Calculated properties

| Compound | Space group | Case | Theory | Remark | Result |
|---|---|---|---|---|---|
| bare Ge(100) p(2×2) surface with tilted dimers | - | C atom (bonded to 2 H and C, and to Ge of the surface; one of 2 alike) of intact adsorbed C2H4, coverage 0.78 per nm² | PBEsol ΔSCF on r2SCAN+rVV10 geometries | not checked against measurements | core-level C 1s binding-energy shift (relative to C bonded to 2 H and C in gaseous C2H4) -2.31 eV |
| interstitial O near the interface of Hf0.5Zr0.5O2/SiO2 on Si(001) | - | 2.8 Å into the amorphous Hf0.5Zr0.5O2 from interface 2, the first interface of SiO2 with Hf0.5Zr0.5O2, bonded to 2 Hf + 1 Zr at charge -2 | TASK | one site in one model; shallow levels aren't counted; the defect moves or rebonds away from this site | stable charge across the gap of Si -2 e |
| monoclinic zirconium oxide | P21/c | N_O–Nb_Zr, charge +1, spin 1/2, on the O site with 3 Zr at a mean 2.09 Å, about C1 symmetry, nucleus: Nb with 6 O at 1.91 to 2.23 Å and 1 N at 2.02 Å, part of the defect, 2.02 Å from the atom with the most spin | PBEsol on HSE06 geometries | transition-metal guests' couplings missed their lab check; this charge is never the stable one | isotropic ⁹³Nb hyperfine coupling a -39.1 MHz; axial ⁹³Nb hyperfine coupling b (A∥ = a + 2b) -2.20 MHz |
| In-Ga-Zn oxide (amorphous, 1:3:2 metal atomic ratio) | - | Ga atom (neighbours O at 1.81, 1.89, 1.89, 1.92 and 2.35 Å; nearest metal Zn at 2.76 Å), defect-free, quenched sample 6 | LAK ΔSCF on r2SCAN geometries | not checked against measurements; a learned potential made the glass | core-level Ga 2p binding-energy shift (relative to its element's mean in the defect-free film) -0.31 eV |
| an extra Mo atom in amorphous GeS2 | - | mean over cells' lowest sites | DD-PBE0 on r2SCAN geometries | not checked against measurements; a learned potential made the glass; the guest binds to a flaw of the glass in some cells; this method may prefer other sites; inside a band | transition level above valence band (+4/+3) -0.62 eV |
| aqueous cleavage of the Si-Si bond of SiH(NH2)2-SiH3 (a cluster model of silicon-rich nitride) by HF | - | 3 further explicit waters, etchant at 1 mol/L, associative path | DLPNO-CCSD(T)/CBS//B3LYP-D4 plus ωB97M-V/SMD solvation | this method missed its lab check | Gibbs energy of the reactant complex relative to the separated reactants (25 °C) 10.9 kJ/mol; Gibbs energy of the first transition state relative to the separated reactants (Si-F forms, 25 °C) 15.3 kJ/mol; Gibbs energy of the first intermediate relative to the separated reactants (adduct, 25 °C) -42.4 kJ/mol; Gibbs energy of the second intermediate relative to the separated reactants (adduct, 25 °C) 15.8 kJ/mol; Gibbs energy of the third transition state relative to the separated reactants (Si-O forms, 25 °C) 24.4 kJ/mol; Gibbs energy of the third intermediate relative to the separated reactants (adduct, 25 °C) -60.6 kJ/mol |
| Ta(110) bearing 0.8 terrace F per nm² | - | etch step *Ta + *F → TaF(g) (the Ta is an adatom, and takes F from the terrace), 1.23 nm² cell | RPBE//r2SCAN+rVV10 | not checked against measurements | reaction energy (to the adsorbed products, before desorption) -0.10 eV |
| clean, distorted cubic TaN(100) surface | - | O atom (bonded to Ru, and to Ta of the surface; one of 4 alike) of intact adsorbed RuO4, coverage 0.65 per nm² | RPBE ΔSCF on r2SCAN+rVV10 geometries | not checked against measurements; the thin slab distorts; the surface is metastable, as it has a lower form; partly dissociated, with a bond stretched by over 18%; may be in another magnetic state; the slab is probably too thin, so it may be 0.4 eV off; a bond of the surface opens | core-level O 1s binding-energy shift (relative to O bonded to Ru in gaseous RuO4, after adding the adsorbate-free surface's work function) -5.84 eV |
| dissociation of adsorbed CNH into adsorbed CN and adsorbed H on the Si-terminated (011) surface of IrSi (b < a < c setting) precovered with 15.3 Si per nm² | - | 1.57 nm² cell | rev-vdW-DF2 | this method missed its lab check on clean surfaces' barriers; the surface itself rearranges; an adsorbed state may be short-lived; the barrier may be far too high, as the path may not begin at the reactant's lowest pose; the layer is metastable | activation barrier from the adsorbed reactant 1.09 eV |
| Al2O3(0001) (α phase, bare surface) | - | reaction AlCl3* + THF(g) → AlCl3(THF)* at a top Al atom (originally bonded to 3 O), 1.37 nm² cell | RPBE//r2SCAN+rVV10 | not checked against measurements; a state may be metastable | reaction energy of the ligand's uptake 2.23 eV |
| amorphous In-Zn-O with In:Zn = 1:5 | - | O atom (bonded to 4 Zn; 2.69 Å from the defect) at interstitial H (charge +1; as a hydroxyl; nearest metals Zn at 2.4 Å, Zn at 2.5 Å, Zn at 2.5 Å, Zn at 2.6 Å and Zn at 2.6 Å) | DFT-r2SCAN | not checked against measurements; a learned potential made the glass; includes a lasting rearrangement of the glass; without the cell's charged background, about 0.2 eV higher per unit of positive charge; with the core hole its sign may differ | initial-state O 1s binding-energy shift (relative to its element's mean in the defect-free film) -0.47 eV; initial-state O 1s binding-energy shift (relative to the same atom without the defect) 0.15 eV |
| cubic metallic rhodium | Fm-3m | substrate-free layer, 3.95 nm thick, parallel to the (111) plane, 18 atomic layers, 300 K, current along [1-21] | PBEsol + non-self-consistent spin-orbit coupling on rescaled r2SCAN geometries | not checked against measurements; functionals differ widely on its moments | ballistic conductance per width 90.5 G₀/nm; ballistic conductance per cross-sectional area 1.79 ×10¹⁵ S/m²; ratio to the bulk's ballistic conductance per area 0.784; ratio to the bulk's conductivity (at the same constant relaxation time) 0.667 |